compound; symmetry; system; theory; remark; result
rock-salt MgO; -; defect pair of a missing O atom and Mg-site Ti (VO–TiMg), charge +1, spin 1/2, about C2v symmetry, nucleus: O with 5 Mg at 2.11 to 2.12 Å and 1 Ti at 2.13 Å, 2.13 Å from the atom with the most spin; HSE; the sign means little, as η is near 1; "¹⁷O NQCC 0.73 MHz; η_EFG 0.97"
diamond cubic Si; -; defect pair of a Te substitutional and an Au substitutional (TeSi–AuSi), charge 0, spin 1/2, about Cs symmetry, nucleus: Si with 4 Si at 2.34 to 2.36 Å, 5.77 Å from the atom with the most spin, mean of 2 alike; r²SCAN on HSE06 geometries; -; N↑ − N↓ in the atom's Voronoi cell 0.016 electrons
clean GaN(10-10) surface; -; ordered monolayer of the amine C8H19N (R-NH2 → RNH2*, R = octyl); optB88-vdW on rev-vdW-DF2 geometries; "this kind of calculation missed its lab check; at one density or more, protons moved, so the layer isn't quite the equation's product"; surface density that minimises the energy per adsorbed molecule (2.43, 3.04 and 4.06 compared) 3.04 molecules/nm²
wurtzite AlN with Ga on 4.17% of the cation sites and Y on 4.17% of the cation sites; -; stress-free, one quasi-random Al44Ga2Y2N48 cell, lowest unconstrained path found for polarization reversal in 48 formula units; HSE06 on r²SCAN+rVV10 geometries; not checked against measurements; switching barrier E_b 82.6 meV per formula unit
(2×1)-reconstructed Si₀.₅Ge₀.₅(100) with each dimer atom capped by a single H; -; "Si atom (in C4H13N2Si; bonded to H and 2 N, and to Si of the surface) of the adsorbed product of the step Si-H* + SiH(NMe2)3 → Si-SiH(NMe2)2* + HNMe2, adsorbed at an areal density of 0.82/nm²"; r²SCAN ΔSCF on r²SCAN+rVV10 geometries; "its lab check passed, but had no case like this; one random arrangement of the alloy; the product may have lower forms"; "E_B(Si 2p3/2) (adsorbate-free surface E_vac = 0, calibrated to one experimental line) 104.94 eV; Si 2p3/2 core-level shift with respect to the substrate line 0.99 eV; Si 2p3/2 BE shift from the substrate line (initial-state part only) -0.18 eV; screening component of the substrate-referenced silicon 2p3/2 binding-energy shift 1.17 eV"
amorphous In-Ga-O with In:Ga = 1:1; -; "O atom (neighbours In at 2.06 Å (which has 5 O), In at 2.06 Å (5 O), In at 2.11 Å (6 O); 2.77 Å from the defect) at an O vacancy (charge 0; the missing O was bonded to 3 In and 1 Ga; nearest metals Ga at 1.5 Å, In at 2.0 Å, In at 2.4 Å, In at 2.5 Å and Ga at 3.5 Å), 1 eV broadening applied, energy calibrant: measured ZnO peak"; LAK with a full core hole on r²SCAN geometries; "not checked against measurements; a learned potential made the glass"; "X-ray absorption cross-section σ at O K-edge peak 1 of 2 1.13 Mb; oxygen K-edge photoabsorption cross section at peak 2 of 2 0.54 Mb"
cubic diamond (C); -; vanadium substitutional, charge -1, spin 1, about Td symmetry, nucleus: V with 12 C at 1.82 to 2.57 Å, part of the defect and with the most spin; DD-PBE0 on HSE06 geometries; -; N↑ − N↓ in the atom's Voronoi cell 1.653 electrons
1,3-cyclohexadiene adsorbed on Mo(110) precovered with 2.7 CH₂CHCH₂ per nm²; -; 1.12 nm² cell, chd: 1,3-cyclohexadiene; RPBE//rev-vdW-DF2; the same calculation in rev-vdW-DF2 missed its lab check on clean surfaces; "surface binding energy of the adsorbate, E_b (negative if bound) 0.11 eV; shift in adsorption energy vs. the clean surface (positive if weaker) 1.11 eV"
AlPt; P2₁3, cubic; freestanding (100) thin film (t = 1.22 nm), 10-atomic-layer slab, both sides Al/Pt-terminated and cleaved 0.92 Å above the next Al/Pt plane, top side covered by an ordered H overlayer (4.2 atoms nm⁻²), at 300 K, current parallel to the more conductive in-plane <100> axis; PBEsol + non-self-consistent spin-orbit coupling on rescaled r²SCAN geometries; not checked against measurements; "ballistic conductance per unit width for a Fermi level shift of -0.2 eV 4.92 G₀/nm; ballistic conductance per unit width for a Fermi level shift of -0.1 eV 4.57 G₀/nm; ballistic conductance per unit width for a Fermi level shift of +0.1 eV 4.62 G₀/nm; ballistic conductance per unit width for a Fermi level shift of +0.2 eV 4.37 G₀/nm"
(101) ZnF₂ surface; -; reaction Zn* + F* + Hhfac(g) → Zn(hfac)* + HF(g) at a top Zn atom (originally bonded to 5 F), periodic surface cell, 1.32 nm² in area; RPBE//r²SCAN+rVV10; not checked against measurements; ΔE of ligand uptake 0.48 eV
amorphous multicomponent oxide with In, Ga and Zn cations in a mole ratio of 5:1:3; -; "O atom (bonded to 3 In and 1 Zn; 2.89 Å from the defect) at an O vacancy holding one H (charge +1; as H on metal; the missing O was bonded to 2 In and 2 Zn; nearest metals Zn at 1.8 Å, In at 2.2 Å, In at 2.2 Å, Zn at 2.9 Å and Zn at 3.5 Å)"; HSE06 on r²SCAN geometries; "such values missed their lab check; a learned potential made the glass"; ¹⁷O QCC (C_Q) -2.27 MHz
product complex of the gas-phase protolysis Ru(Me-amd)2(CO)2 + CH3CH(CH3)OH → Ru(CH3CH(CH3)O)(Me-amd)(CO)2 + HMe-amd; -; "singlet; HMe-amd: N,N'-dimethylacetamidine, Me-amd: N,N'-dimethylacetamidinate"; PBE0-D3(BJ)//ωB97X-D3(BJ); not checked against measurements; ΔH_298 with respect to the isolated reactants -50.7 kJ/mol
amorphous Ga-Zn-O with Ga:Zn = 2:1; -; "O atom (neighbours Ga at 1.81 Å (which has 4 O), Ga at 1.91 Å (5 O), Zn at 1.93 Å (4 O); 3.1 Å from the defect) at interstitial H (charge -1; as H on metal; nearest metals Ga at 1.6 Å, Zn at 1.8 Å, Zn at 3.0 Å, Ga at 3.4 Å and Ga at 3.4 Å)"; r²SCAN ΔSCF; "not checked against measurements; a learned potential made the glass; usually not the lowest form at this charge; without the cell's charged background, about 0.2 eV higher per unit of positive charge"; O 1s core-level binding energy shift relative to the O average in the defect-free film -0.38 eV
H-Ge(111) surface with each top Ge atom singly terminated; -; "etch step (*Ge)2GeCl2 + HCl(g) → (*Ge)GeCl3 + *GeH (HCl breaking the Ge-Ge back bond; once the site has reacted with 1 HCl), simulation box with 1.25 nm² in-plane area"; transition-state theory on RPBE//r²SCAN+rVV10; r2SCAN+rVV10 missed its lab check on barriers; "log base 10 of the number of barrier crossings per second per open site from the gas at 25 °C and 1 Torr -27.8; log base 10 of the number of barrier crossings per second per open site from the gas at 250 °C and 1 Torr -14.4; log base 10 of the number of barrier crossings per second per open site from the gas at 600 °C and 1 Torr -7.2"
gaseous Cu(MeCp)2⁺; -; triplet, cation of: bis(methylcyclopentadienyl)copper; ωB97X-D3(BJ); a ground state's spin is unsure; "Hirshfeld charge of the copper atom 0.59 e; Hirshfeld charge on each methylcyclopentadienyl ligand 0.20 e; integrated spin density on the Cu atom (Hirshfeld partitioning) 0.51; Hirshfeld spin population on each methylcyclopentadienyl ligand 0.75"
zinc interstitial in amorphous GeO₂; -; charge state +2, averaged over cells; HSE06 on r²SCAN geometries; "not checked against measurements; a learned potential made the glass"; ΔE‡ for 10 Å migration from the lowest-energy site 1.41 eV
Pmc21 MgZnO₂ doped with 1.3×10^21 cm^-3 F on O sites (3.12% substitution); -; ordered alloy, periodic array of neutral dopants, site beside 2 Mg and 2 Zn, at the undoped r2SCAN lattice, site symmetry m, no spin-orbit coupling; HSE06 on r²SCAN geometries; "this method missed its lab check; another form is close in energy, and other methods may prefer it"; "computed bandgap shift of the undoped host with the same number of added electrons and a uniform compensating background -0.164 eV; increase in the absorption threshold energy on adding the same number of electrons to the undoped host in jellium 0.994 eV; optical mass of the pristine host at the same free-electron density with compensating jellium 0.473 m0; unscreened ω_p of the jellium-compensated pristine host at equal electron concentration 1.96 eV"
CTi; Fm-3m, cubic; (111) cleavage, interlayer spacing 1.25 Å at the cut, C termination on one face and Ti on the other; r²SCAN; r2SCAN probably overstates the clean faces' magnetism; largest local moment μ_max for a cleavage gap opened by 1.9 Å without relaxation 0.58 μ_B
layered hexagonal (held flat) Al0.75Sc0.25N with C on 2.08% of the anion sites and O on 2.08% of the anion sites; -; stress-free, Al₃₆Sc₁₂CN₄₆O SQS supercell, one configuration; HSE06 on r²SCAN+rVV10 geometries; this method missed its lab check; computed electronic band gap (counting any defect levels) 2.74 eV
alpha-Al2O3; R-3c; interstitial Co, charge +1, 2 unpaired electrons, no free-carrier scattering, 1e20 defects/cm³; r²SCAN + T-matrix and Boltzmann transport; "this method missed its lab check on dopants that give free carriers; the defect's scattering is probably a little low; leaves out scattering by the defect's spin or reorientation"; "⟨τ_ph-def⁻¹⟩ at 2 THz 1.1 ns⁻¹; ⟨τ_ph-def⁻¹⟩ at 3 THz 6.7 ns⁻¹; ⟨τ_ph-def⁻¹⟩ at 4 THz 32 ns⁻¹; ⟨τ_ph-def⁻¹⟩ at 6 THz 200 ns⁻¹; ⟨τ_ph-def⁻¹⟩ at 8 THz 140 ns⁻¹; ⟨τ_ph-def⁻¹⟩ at 12 THz 150 ns⁻¹"
second transition state in the aqueous cleavage of the Si-N bond of Si(NH2)2(OH)-N(SiH3)2 (a cluster model of silicon nitride) by two HF; -; "3 further explicit waters, etchant at 1 mol/L, its parts already together, associative path; at this point: 2 H transfers"; B3LYP-D4/C-PCM; -; "r(Si–N_leaving) 1.743 angstrom; unsigned wavenumber of the imaginary mode 893 cm^-1"
amorphous In-Zn-O with In:Zn = 1:5; -; "In atom (bonded to 5 O; to 6 O without the defect; 2.67 Å from the defect) at an O vacancy (charge +2; the missing O was bonded to 2 In and 2 Zn; nearest metals Zn at 2.3 Å, Zn at 2.4 Å, In at 2.4 Å, In at 2.7 Å and Zn at 2.9 Å)"; LAK on r²SCAN geometries; "such values missed their lab check, which had only other elements; a learned potential made the glass"; ¹¹⁵In nuclear quadrupole coupling constant (C_Q) 268 MHz
oxidation of the Ge–Si bond in SiGe (modeled as a GeH₂(OH)-SiH₃ cluster) by H₂O₂ together with F⁻ in aqueous solution; -; multi-step oxidation pathway, 3 extra explicit waters, 1 mol L⁻¹ pre-associated etchant; PBE0-D3(BJ)/SMD//B3LYP-D4; "this method missed its lab check; ωB97M-V's barriers for Ge and SiGe are far above those from measured etch rates"; "Gibbs free energy barrier at 25 °C (largest rise from the reactants or any preceding minimum) 70.6 kJ/mol; log10(k_Eyring/s⁻¹) per bond at 25 °C with 1 mol/L pre-associated etchant 0.4"
O on C's site with added H near the interface of nitrided SiO2 on the polar faces of 4H-SiC; -; Si-face 4H-SiC(0001)/nitrided SiO₂ interface 1, 6.8 Å on the 4H-SiC side; r²SCAN; "one site in one model; not checked against measurements"; detachment energy of hydrogen as a free atom, with the charge state staying at +2 -0.47 eV